Si0.5Ge0.5(100)-(2×1), with one H on each dimer atom, then modified (added HF: 2.4 per nm²), recoil ejection of SiH2 from the surface, kick along the outward normal to the group SiH2 as a whole, which has 2 Si-Ge bonds to the surface and whose Si lies 2.95 Å below the highest atom, 1.22 nm² cell at 0 K by PBEsol on r²SCAN geometries (remark: not checked against measurements) → E_removal (neutral SiH2 to infinite separation, unrelaxed) 4.70 eV
Si(100)-(2×1), with one H on each dimer atom, then modified (added HCl: 1.7 per nm²), recoil ejection of H from the surface, kick along the outward normal to the H atom, which has 1 H-Si bond to the surface and lies 0.56 Å below the highest atom, 1.18 nm² cell at 0 K by PBEsol on r²SCAN geometries (remark: the same calculation in r2SCAN missed its lab check on differences between elements' cohesive energies) → energy to remove a neutral H atom to infinity without relaxation 3.50 eV
a-HfO2, initially bare, with O swapped for 2 Cl at 5.0 nm⁻², recoil ejection of HfCl3 from the surface, outward-normal kick to the whole HfCl3 group, 1 Hf-O and 2 Hf-Cl bonds to the surface, Hf 1.94 Å below the highest atom, 1.19 nm² cell, 0 K by PBEsol on r²SCAN geometries (remark: not checked against measurements; a learned potential made the glass) → E_removal (neutral HfCl3 to infinite separation, unrelaxed) 6.65 eV
initially bare Al(110), then modified (added Cl: 6.7 per nm²), recoil ejection of Cl from the surface, kick along the outward normal to the Cl atom, which has 1 Cl-Al bond to the surface and is outermost, 0.90 nm² cell at 0 K by r2SCAN (remark: this method missed its lab check on differences between elements' cohesive energies) → energy to remove a neutral Cl atom to infinity without relaxation 3.71 eV
hydroxylated α-Al2O3(0001), with 15.3 bridging OH per nm², then modified (added HCl: 0.7 per nm²), recoil ejection of Cl from the surface, kick along the outward normal to the Cl atom, which has no covalent bonds to the surface and is outermost, 1.37 nm² cell at 0 K by HSE06 on r²SCAN geometries (remark: not checked against measurements; it's an ion on the surface but leaves neutral, so this includes moving an electron) → energy to remove a neutral Cl atom to infinity without relaxation 5.53 eV
monolayer of MoS2, with one top S in 16 missing, recoil ejection of Mo from the surface, kick along the outward normal to the Mo atom, which has 6 Mo-S bonds to the surface and lies 1.55 Å below the highest atom, 1.40 nm² cell at 0 K by PBEsol on r²SCAN geometries (remark: not checked against measurements) → energy to remove a neutral Mo atom to infinity without relaxation 15.13 eV
clean W(110) + 4.7 O/nm², recoil ejection of WO2 from the surface, kick along the outward normal to the group WO2 as a whole with ligands that it shared with its neighbours, which has 10 W-W and 4 O-W bonds to the surface and whose W lies 1.15 Å below the highest atom, 0.85 nm² cell at 0 K by r2SCAN (remark: this method missed its lab check on differences between elements' cohesive energies) → E_removal (neutral WO2 to infinite separation, unrelaxed) 16.62 eV
GaN(0001), with OH on three in four of the top Ga atoms and H2O on the rest, recoil ejection of N from the surface, kick along the outward normal to the N atom, which has 4 N-Ga bonds to the surface and lies 2.95 Å below the highest atom, 1.05 nm² cell at 0 K by r²SCAN+rVV10 on r²SCAN geometries (remark: not checked against measurements) → energy to remove a neutral N atom to infinity without relaxation 9.08 eV
hydroxylated MgO(111), with 13.1 bridging OH per nm², recoil ejection of Mg from the surface, outward normal impulse on the magnesium atom, bound to the surface via 6 oxygen neighbors and recessed 2.02 Å from the highest atom, 0.91 nm² simulation cell at 0 K by RPBE on r²SCAN geometries (remark: not checked against measurements) → energy to remove a neutral Mg atom to infinity without relaxation 10.19 eV
AlN(10-10) with F on all top-layer Al sites and H on all top-layer N sites, one atom per site, recoil ejection of AlF from the surface, AlF launched as a whole along the outward normal, its Al having 3 bonds to surface N and lying 1.56 Å below the outermost atom, 0.93 nm² surface cell, T = 0 K by r²SCAN+rVV10 on r²SCAN geometries (remark: not checked against measurements) → E_removal (neutral AlF to infinite separation, unrelaxed) 9.50 eV
initially bare Mo(100), then modified (added S: 10.1 per nm²), recoil ejection of S from the surface, kick along the outward normal to the S atom, which has 4 S-Mo bonds to the surface and is outermost, 0.79 nm² cell at 0 K by PBEsol on r²SCAN geometries (remark: the same calculation in r2SCAN missed its lab check on differences between elements' cohesive energies) → energy to remove a neutral S atom to infinity without relaxation 6.10 eV
(110) face of In0.5Ga0.5As with no adsorbed species, recoil ejection of In from the surface, outward normal impulse on the indium atom, bound to the surface via 3 arsenic neighbors and recessed 0.71 Å from the highest atom, 1.46 nm² simulation cell at 0 K by r2SCAN (remark: not checked against measurements) → energy to remove a neutral In atom to infinity without relaxation 5.33 eV
initially bare diamond(100), with symmetric dimers (2×1), then modified (added F: 2.0 per nm²), recoil ejection of F from the surface, kick along the outward normal to the F atom, which has 1 F-C bond to the surface and is outermost, 1.01 nm² cell at 0 K by PBEsol on r²SCAN geometries (remark: the same calculation in r2SCAN missed its lab check on differences between elements' cohesive energies) → energy to remove a neutral F atom to infinity without relaxation 5.70 eV
HBr-modified a-InGaZnO4 (1.7 HBr per nm² added to the bare surface), recoil ejection of Br from the surface, Br atom 0.52 Å below the topmost atom, with 1 Br-Ga bond to the surface, recoil along the outward surface normal, 1.16 nm² cell, 0 K by r2SCAN (remark: not checked against measurements; a learned potential made the glass) → energy to remove a neutral Br atom to infinity without relaxation 3.95 eV
a-Si2N2O with 1.7 NH2/nm², 3.4 OH/nm² and 3.4 NH/nm², recoil ejection of NH from the surface, NH launched as a whole along the outward normal, its N having 2 bonds to surface Si and lying 1.94 Å below the outermost atom, 1.18 nm² surface cell, T = 0 K by PBEsol on r²SCAN geometries (remark: not checked against measurements; a learned potential made the glass) → E_removal (neutral NH to infinite separation, unrelaxed) 7.68 eV
clean Cu(110) + 1.4 S/nm², recoil ejection of S from the surface, primary knock-on atom S in the topmost position, 5 S–Cu bonds to the slab, directed along the normal toward vacuum, 0.72 nm² cell, 0 K by r²SCAN+rVV10 on r²SCAN geometries (remark: the same calculation in r2SCAN missed its lab check on differences between elements' cohesive energies) → energy to remove a neutral S atom to infinity without relaxation 5.42 eV